crystal, space group, system, theory, remark, result
Ba4Zn3Ge, #25, "Al_Ge, site fraction 1/4", PET-MAD-S 1.6 (machine-learned potential), -, substitutional energy 0.89 eV
LiAgCl2, P-4m2, "neutral Cl vacancy, 32-atom cell", r2SCAN meta-GGA, -, total magnetization of the cell 1 μB; maximum spin magnetic moment on a single atom 0.129 μB
MgRuAs, #62, "neutral V_Ru, supercell size: 24 atoms, reference: pure elements", MACE-MPA-0 (machine-learned potential), -, energy of formation 0.69 eV
C40 TaGe2, -, "(0001) face, t_film = 4.5 Å", DFT (PBEsol), -, specific surface energy 1.82 J m⁻²
GaAl2As2Sb, #44, -, DFT (PBEsol), -, minimum optical phonon frequency ω_min at the Γ point (imaginary modes negative) 65.41 1/cm
ordered CsI0.5Br1.5, #8, -, DFT (PBEsol), doubtful, conduction-band effective mass 0.84 mₑ
BaCuSbTe3, #11, -, WC, -, m_h* (harmonic average over directions) 0.858 mₑ
Ca3MgGe8O20, #6, -, SevenNet-0 (machine-learned potential), -, average volume per atom 11.1 Å^3/atom